Formula; Space group; Case; Theory; Remark; Result
Hf1 Y1 Zn2; P4/mmm; -; r2SCAN meta-GGA; -; "lattice constant a 3.395 Å; lattice constant c 6.901 Å"
ordered MoS0.75Te1.25; P1; Sb_S center (site 1 of 3), substituted fraction x = 1/6; r2SCAN+rVV10; -; "lattice constant a 3.436 Å; lattice constant b 5.944 Å; lattice constant c 13.60 Å; mean distance from the doped site to its 3 nearest neighbours 2.741 Å; change in volume per atom 0.139 %"
Br1 Cd1 Sb1 Sr1; R-3m; Se_Sb center, substituted fraction x = 1/8; r2SCAN+D3(BJ); -; "lattice constant a 4.777 Å; lattice constant c 38.31 Å; mean distance from the doped site to its 7 nearest neighbours 3.097 Å; change in volume per atom -0.838 %"
Cd2 O6 Si1 Sn1; R3; Al_Sn center, substituted fraction x = 1/4; r2SCAN meta-GGA; -; "lattice constant a 5.163 Å; lattice constant c 14.81 Å; mean distance from the doped site to its 6 nearest neighbours 1.934 Å; change in volume per atom -1.910 %"
pyrite-type SnO2; -; Pd_Sn center, substituted fraction x = 1/8; r2SCAN meta-GGA; -; "lattice constant a 5.085 Å; mean distance from the doped site to its 6 nearest neighbours 2.032 Å; change in volume per atom -1.423 %"
Mn2FeCo; I-4m2; -; DFT (PBEsol); doubtful; "lattice constant a 3.456 Å; lattice constant c 6.957 Å; density 8.979 g/cm³; mean distance to the nearest neighbour 2.444 Å; shortest distance between two atoms 2.444 Å"
FeCo6Ge; P-6m2; Ga substituting for Co (site 1 of 2), 1 in 18; DFT (PBEsol); -; "lattice constant a 4.951 Å; lattice constant c 4.044 Å; mean distance from the doped site to its 12 nearest neighbours 2.520 Å; change in volume per atom 1.231 %"
Hf2 S3 Se5 Zr2; Pm; Ta_Zr center (next to 1 S and 5 Se), substituted fraction x = 1/4; r2SCAN+D3(BJ); -; "lattice constant a 6.374 Å; lattice constant b 3.680 Å; lattice constant c 12.18 Å; mean distance from the doped site to its 6 nearest neighbours 2.584 Å; change in volume per atom -2.183 %"
Ba1 K1 Sb1; P63/mmc; -; HSE06 hybrid DFT; -; "lattice constant a 6.031 Å; lattice constant c 7.434 Å; density 4.229 g/cm³; mean distance to the nearest neighbour 3.560 Å; shortest distance between two atoms 3.482 Å"
Ag6 La5 Sr1; Cmmm; -; r2SCAN meta-GGA; -; "lattice constant a 5.405 Å; lattice constant b 16.26 Å; lattice constant c 7.646 Å; density 7.065 g/cm³; mean distance to the nearest neighbour 3.268 Å; shortest distance between two atoms 3.248 Å"
Au1 In2 La6; P-62m; -; r2SCAN meta-GGA; -; "lattice constant a 9.184 Å; lattice constant c 3.991 Å; density 7.178 g/cm³; mean distance to the nearest neighbour 3.288 Å; mean distance from Au to its 6 nearest neighbours 3.092 Å"
Ag2 Cu1 Se4 Sn1; I-4; -; r2SCAN meta-GGA; -; "lattice constant a 5.959 Å; lattice constant c 11.48 Å"
ordered W0.75Mo0.25C; -; (100)-oriented film, film thickness ca. 7 Å, Miller–Bravais indices {11-20} in the underlying hexagonal lattice; DFT (PBEsol); -; "lattice constant a 5.015 Å; lattice constant b 11.29 Å; mean distance to the nearest neighbour 2.108 Å; height between the outermost atoms 5.608 Å"
Cu2 Hg1 O4; I41/a; -; r2SCAN meta-GGA; -; "lattice constant a 5.762 Å; lattice constant c 9.349 Å"
Ca4 Sn2 Zn1; R-3m; -; r2SCAN meta-GGA; -; "lattice constant a 5.333 Å; lattice constant c 26.09 Å"
Cd1 Na1 Sb1; P4/nmm; Cu_Cd center, substituted fraction x = 1/8; r2SCAN meta-GGA; -; "lattice constant a 4.569 Å; lattice constant c 7.692 Å; mean distance from the doped site to its 12 nearest neighbours 3.162 Å; change in volume per atom -2.995 %"